Calculated properties

We ran r2SCAN+rVV10 on rev-vdW-DF2 geometries on an ordered monolayer of the amine C4H11N (R-NH2 → RNH2*, R = butyl) on bare tetragonal SrTiO3(001), TiO2-ended (areal density 4.95 nm⁻², 3-molecule supercell) (remark: this kind of calculation missed its lab check; such changes were mostly too negative) and found that its change in work function on coating (the step in the vacuum level, with no band bending) is -2.86 eV.
We ran BEEF-vdW on rev-vdW-DF2 geometries on an ordered monolayer of the amine C6H7N (R-NH2 → RNH2*, R = phenyl) on bare Pt(111) (5 molecules per nm², 2 per cell) (remark: this kind of calculation missed its lab check; such changes were mostly too negative; not every molecule is bonded to the surface) and found that its change in work function on coating is -2.00 eV.
When an ordered monolayer of the alcohol C4H10O (R-OH → RO* + H*, R = butyl, H* on a surface anion) on bare α-Al2O3(1-102) (4.11 molecules per nm², 1 per cell) is calculated with optB88-vdW on rev-vdW-DF2 geometries (remark: this kind of calculation missed its lab check; such changes were mostly too negative), the change in work function on coating (the step in the vacuum level, with no band bending) is -0.46 eV.
When an ordered monolayer of the phosphonic acid C6H7O3P (R-PO(OH)2 → RPO3* + H2, R = phenyl) on clean Ag(111) single-crystal surface (areal density 4.63 nm⁻², 2-molecule supercell) is calculated with rev-vdW-DF2 (remark: this kind of calculation missed its lab check; such changes were mostly too negative), the change in work function on coating is 0.20 eV.
When an ordered monolayer of the phosphonic acid C12H24F3O3P (R-PO(OH)2 → RPO3H* + H*, R = 12,12,12-trifluorododecyl, H* on a surface anion) on bare TiO₂(110) in the rutile structure (areal density 2.61 nm⁻², 1-molecule supercell) is calculated with rev-vdW-DF2 (remark: this kind of calculation missed its lab check; sensitive to the slab's thickness; such changes were mostly too negative), the change in work function on coating (the step in the vacuum level, with no band bending) is -0.89 eV.
We ran rev-vdW-DF2 on an ordered monolayer of the aminosilane C15H33NSi (O-H* + R-SiMe2(NMe2) → O-SiMe2R* + HNMe2, R = undec-10-enyl) on 4H-SiC(0001) slab whose top Si atoms each carry one OH (areal density 2.04 nm⁻², 1-molecule supercell) (remark: this kind of calculation missed its lab check; on the hexagonally stacked one of this polytype's two terraces; such changes were mostly too negative; the uncoated slab has two close forms, which differ in work function; the reference surface relaxed to a lower form) and found that its change in work function on coating (the step in the vacuum level, with no band bending) is -0.31 eV.
We ran optB88-vdW on rev-vdW-DF2 geometries on an ordered monolayer of the phosphonic acid C18H39O3P (R-PO(OH)2 → RPO3H* + ½ H2, R = octadecyl) on clean Ru(0001) single-crystal surface (areal density 3.17 nm⁻², 1-molecule supercell) (remark: this kind of calculation missed its lab check; such changes were mostly too negative; noisy by about 0.05 eV) and found that its change in work function on coating is -2.19 eV.
We ran rev-vdW-DF2 on an ordered monolayer of the phosphonic acid C11H23O3P (R-PO(OH)2 → RPO3H* + H*, R = undec-10-enyl, H* on a surface anion) on bare GaN(10-10) (2.43 molecules per nm², 2 per cell) (remark: this kind of calculation missed its lab check; such changes were mostly too negative; protons moved, so the layer isn't quite the equation's product) and found that its change in work function on coating (the step in the vacuum level, with no band bending) is 0.93 eV.
We ran optB88-vdW on rev-vdW-DF2 geometries on an ordered monolayer of the carboxylic acid C19H38O2 (R-COOH → RCOO* + H*, R = octadecyl, H* on a surface anion) on bare GeO₂(110) in the rutile structure (areal density 3.74 nm⁻², 2-molecule supercell) (remark: this kind of calculation missed its lab check; sensitive to the slab's thickness; such changes were mostly too negative) and found that its change in work function on coating (the step in the vacuum level, with no band bending) is -2.47 eV.
When an ordered monolayer of the sulfonic acid C10H5F17O3S (R-SO3H → RSO3* + H*, R = 1H,1H,2H,2H-perfluorodecyl, H* on a surface anion) on clean MgO(100) surface (areal density 2.84 nm⁻², 1-molecule supercell) is calculated with r2SCAN+rVV10 on rev-vdW-DF2 geometries (remark: this kind of calculation missed its lab check; such changes were mostly too negative), the change in work function on coating (the step in the vacuum level, with no band bending) is 1.92 eV.
We ran optB88-vdW on rev-vdW-DF2 geometries on an ordered monolayer of the amine C10H6F17N (R-NH2 → RNH2*, R = 1H,1H,2H,2H-perfluorodecyl) on adsorbate-free monoclinic ZrO₂(-111) surface (areal density 3.38 nm⁻², 3-molecule supercell) (remark: this kind of calculation missed its lab check; such changes were mostly too negative) and found that its change in work function on coating (the step in the vacuum level, with no band bending) is -1.05 eV.
When an ordered monolayer of the aminosilane C16H37NSi (O-H* + R-SiMe2(NMe2) → O-SiMe2R* + HNMe2, R = dodecyl) on hydroxylated rutile SnO2(110), with 4.7 terminal OH and 4.7 bridging OH per nm² (areal density 2.33 nm⁻², 1-molecule supercell) is calculated with rev-vdW-DF2 (remark: this kind of calculation missed its lab check; sensitive to the slab's thickness; such changes were mostly too negative), the change in work function on coating (the step in the vacuum level, with no band bending) is -0.16 eV.
When an ordered monolayer of the thiol C12H26S (R-SH → RS* + ½ H2, R = dodecyl) on bare CoSi2(111), ending in a Si-Co-Si trilayer (5.47 molecules per nm², 2 per cell) is calculated with optB88-vdW on rev-vdW-DF2 geometries (remark: this kind of calculation missed its lab check; such changes were mostly too negative; noisy by about 0.05 eV), the change in work function on coating is -2.35 eV.
When an ordered monolayer of the carboxylic acid C7H5F9O2 (R-COOH → RCOO* + ½ H2, R = 1H,1H,2H,2H-perfluorohexyl) on clean Co(0001) single-crystal surface (areal density 2.72 nm⁻², 1-molecule supercell) is calculated with r2SCAN+rVV10 on rev-vdW-DF2 geometries (remark: this kind of calculation missed its lab check; such changes were mostly too negative), the change in work function on coating is -0.70 eV.
We ran rev-vdW-DF2 on an ordered monolayer of the phosphonic acid C8H19O3P (R-PO(OH)2 → RPO3H* + ½ H2, R = octyl) on clean NiAl(110) surface (areal density 4.33 nm⁻², 1-molecule supercell) (remark: this kind of calculation missed its lab check; such changes were mostly too negative) and found that its change in work function on coating is -1.92 eV.
When an ordered monolayer of the carboxylic acid C7H5F9O2 (R-COOH → RCOO* + ½ H2, R = 1H,1H,2H,2H-perfluorohexyl) on bare Au(111) (2.29 molecules per nm², 1 per cell) is calculated with BEEF-vdW on rev-vdW-DF2 geometries (remark: this kind of calculation missed its lab check; such changes were mostly too negative; without the herringbone reconstruction), the change in work function on coating is 0.74 eV.